compound	system	method	remark	total electron-impact ionization cross section at 8 eV [Å²]	total electron-impact ionization cross section at 10 eV [Å²]	total electron-impact ionization cross section at 12 eV [Å²]	total electron-impact ionization cross section at 15 eV [Å²]	total electron-impact ionization cross section at 20 eV [Å²]	total electron-impact ionization cross section at 30 eV [Å²]
gaseous TiCp(OMe)	name: (cyclopentadienyl)(methoxo)titanium	binary-encounter-Bethe (BEB) theory on Hartree-Fock orbitals with an ωB97M-V threshold	not checked against measurements; Hartree-Fock's electronic state may differ from DFT's	0.236	0.774	1.82	3.57	7.33	13.0
gaseous BF2(OH2)	name: aquadifluoroboron	binary-encounter-Bethe (BEB) theory on Hartree-Fock orbitals with an ωB97M-V threshold	not checked against measurements	0.00619	0.201	0.384	0.604	1.16	2.88
gaseous In(AsH3)	name: (arsine)indium	binary-encounter-Bethe (BEB) theory on Hartree-Fock orbitals with an ωB97M-V threshold	not checked against measurements	1.49	2.58	3.62	5.10	7.33	9.60
gaseous MoCp2(OMe)	name: bis(cyclopentadienyl)(methoxo)molybdenum	binary-encounter-Bethe (BEB) theory on Hartree-Fock orbitals with an ωB97M-V threshold	not checked against measurements; Hartree-Fock's electronic state may differ from DFT's	0.320	1.24	3.00	5.86	12.0	21.4
gaseous BMe(NH3)	name: ammine(methyl)boron	binary-encounter-Bethe (BEB) theory on Hartree-Fock orbitals with an ωB97M-V threshold	not checked against measurements	0.815	1.70	2.40	3.33	5.00	7.44
gaseous ZrBr	name: zirconium monobromide	binary-encounter-Bethe (BEB) theory on Hartree-Fock orbitals with an ωB97M-V threshold	not checked against measurements; Hartree-Fock's electronic state may differ from DFT's; a ground state's spin is unsure	0.466	1.38	2.54	4.64	7.07	9.38
gaseous ZrMe	name: methylzirconium	binary-encounter-Bethe (BEB) theory on Hartree-Fock orbitals with an ωB97M-V threshold	not checked against measurements; Hartree-Fock's electronic state may differ from DFT's; a ground state's spin is unsure	0.929	2.12	3.26	4.68	6.69	8.69
gaseous PEt2	name: diethylphosphorus	binary-encounter-Bethe (BEB) theory on Hartree-Fock orbitals with an ωB97M-V threshold	not checked against measurements	0.0364	0.411	1.07	2.48	5.77	10.5
gaseous TiMe3	name: trimethyltitanium	binary-encounter-Bethe (BEB) theory on Hartree-Fock orbitals with an ωB97M-V threshold	not checked against measurements; Hartree-Fock's electronic state may differ from DFT's	0.0604	0.283	0.903	2.26	5.49	9.66
gaseous Zr(OEt)3	name: triethoxozirconium	binary-encounter-Bethe (BEB) theory on Hartree-Fock orbitals with an ωB97M-V threshold	not checked against measurements; Hartree-Fock's electronic state may differ from DFT's	0.518	0.958	1.44	3.38	8.34	16.1
gaseous SiMe2(SiH3)	name: dimethyl(silyl)silicon	binary-encounter-Bethe (BEB) theory on Hartree-Fock orbitals with an ωB97M-V threshold	not checked against measurements	0.174	0.613	1.16	2.67	6.07	10.6
gaseous Ta(OMe)4	name: tetramethoxotantalum	binary-encounter-Bethe (BEB) theory on Hartree-Fock orbitals with an ωB97M-V threshold	not checked against measurements; Hartree-Fock's electronic state may differ from DFT's	0.216	0.504	0.788	2.45	6.34	13.1